We ran PET-OMat-S (machine-learned potential) on the (001) surface of Fe2Ni in Cmcm (8.5 Å film) and found that its γ$_{surf}$ is 2.41 J/m^2.

When the (10-10) surface plane of Ti$_3$Ir$_2$Zn$_3$ in No. 189 (6.0 Å thick layer) is calculated with rev-vdW-DF2 (remark: doubtful: it includes the strain energy of another functional's geometry), the γ$_{surf}$ is 2.44 J/m^2.

When the (100) surface plane of BaCoSi$_2$ in No. 59 (3.9 Å thick layer) is calculated with SevenNet-0 (machine-learned potential), the γ$_{surf}$ is 0.84 J/m^2.

When the (111) surface of Rb2OsF6 in Fm-3m (14.9 Å film) is calculated with DFT-PBEsol, the γ$_{surf}$ is 0.08 J/m^2.

We ran MACE-MPA-0 (machine-learned potential) on the (100) surface plane of Ir$_3$Rh in No. 139 (3.8 Å thick layer) and found that its γ$_{surf}$ is 2.56 J/m^2.

We ran r2SCAN-L on the (110) surface of Ru2RhAl3 in P4/mmm (8.4 Å film) (remark: doubtful: it includes the strain energy of another functional's geometry) and found that its γ$_{surf}$ is 2.18 J/m^2.

We ran DFT (r2SCAN) on the (111) surface of L12 PtNi3 in Pm-3m (8.3 Å film) and found that its γ$_{surf}$ is 1.87 J/m^2.

We ran DFT (r2SCAN) on the (110) surface plane of Fe$_3$Co$_2$ in No. 123 (5.9 Å thick layer) and found that its γ$_{surf}$ is 2.71 J/m^2.

We ran DFT (r2SCAN) on the (001) surface of Li2AuSn2 in I41/amd (14.7 Å film) and found that its γ$_{surf}$ is 0.98 J/m^2.

When the (100) surface plane of TaVWSi$_6$ in No. 42 (9.1 Å thick layer) is calculated with DFT-PBEsol, the γ$_{surf}$ is 2.37 J/m^2.

We ran DFT (r2SCAN) on the (001) surface plane of NbO$_2$ in No. 14 (7.6 Å thick layer) and found that its γ$_{surf}$ is 1.39 J/m^2.

We ran hybrid DFT (HSE06) on the (010) surface of CuGe2As3 in Imm2 (11.8 Å film) (remark: doubtful: it includes the strain energy of another functional's geometry) and found that its γ$_{surf}$ is 0.72 J/m^2.

We ran DFT-PBEsol on the (010) surface of Al2SSe2 in Imm2 (11.3 Å film) and found that its γ$_{surf}$ is 0.64 J/m^2.

We ran r2SCAN+SOC on the (100) surface of Fr2PtH2 in I4/mmm (8.8 Å film) (remark: doubtful: it includes the strain energy of another functional's geometry) and found that its γ$_{surf}$ is 0.41 J/m^2.

We ran DFT (r2SCAN) on the (10-10) surface of Ti3MoAl2 in P-3m1 (3.9 Å film) and found that its γ$_{surf}$ is 2.38 J/m^2.

When the (101) surface plane of Ti$_2$MoGa$_2$ in No. 127 (12.1 Å thick layer) is calculated with vdW-DF-cx (remark: doubtful: it includes the strain energy of another functional's geometry), the γ$_{surf}$ is 2.36 J/m^2.

When the (100) surface plane of Nb$_6$WPd in No. 139 (11.4 Å thick layer) is calculated with hybrid DFT (HSE06) (remark: doubtful: it includes the strain energy of another functional's geometry), the γ$_{surf}$ is 2.50 J/m^2.

When the (001) surface of PtCu4 in I4/m (5.5 Å film) is calculated with optB88-vdW (remark: doubtful: it includes the strain energy of another functional's geometry), the γ$_{surf}$ is 1.93 J/m^2.

We ran PET-OMAD-S (machine-learned potential) on the (100) surface plane of CaHOF in No. 31 (10.6 Å thick layer) and found that its γ$_{surf}$ is 0.79 J/m^2.

We ran hybrid DFT (HSE06) on the (010) surface plane of Nb$_2$WTiO$_8$ in No. 65 (6.9 Å thick layer) (remark: doubtful: it includes the strain energy of another functional's geometry) and found that its γ$_{surf}$ is 1.03 J/m^2.

We ran DFT (r2SCAN) on the (11-20) surface plane of Ca$_2$NCl in No. 194 (3.6 Å thick layer) and found that its γ$_{surf}$ is 0.77 J/m^2.

We ran DFT (r2SCAN) on the (101) surface plane of Ti$_2$V$_2$Mn in No. 139 (11.8 Å thick layer) and found that its γ$_{surf}$ is 2.62 J/m^2.

When the (010) surface plane of Ti$_3$Pt$_2$PdZn$_2$Al in No. 38 (19.3 Å thick layer) is calculated with hybrid DFT (HSE06) (remark: doubtful: it includes the strain energy of another functional's geometry), the γ$_{surf}$ is 2.25 J/m^2.

We ran r2SCAN+SOC on the (11-20) surface plane of Ce$_2$N$_2$Se in No. 164 (3.9 Å thick layer) (remark: doubtful: it includes the strain energy of another functional's geometry) and found that its γ$_{surf}$ is 0.99 J/m^2.